Calculated properties

crystal, system, functional, remark, EA [eV]
BiSbI6, "free-standing 2D crystal, strained +1.6% along both in-plane axes", DFT (r2SCAN), -, 4.0
Al2NCl, free-standing 2D crystal, PBEsol+D3(BJ), -, 3.0
ordered Bi2Se0.5S2.5, free-standing 2D crystal, r2SCAN+D3(BJ), doubtful, 5.1
CuCl, free-standing 2D crystal, DFT (PBE), -, 4.1
ZrSn3S8, "free-standing 2D crystal, in-plane uniaxial ε = +0.75%, ⊥ shortest lattice translation", DFT (r2SCAN), -, 5.9
ZrSe2, free-standing 2D crystal, DFT-LDA, -, 5.4
Mo3S4Se2, "free-standing 2D crystal, strained -1% along both in-plane axes", DFT (r2SCAN), doubtful, 4.4
ZrPtS4, free-standing 2D crystal, DFT (PBE), -, 5.3
ZrS2, "free-standing 2D crystal, uniaxially strained by +1% along a shortest lattice vector", r2SCAN+rVV10, -, 5.2
CdCl2, free-standing 2D crystal, LAK, -, 3.8
InSbSTe2, free-standing 2D crystal, DFT (r2SCAN), doubtful, 5.1
Hf3TiSe8, sheet, DFT (PBEsol), -, 5.3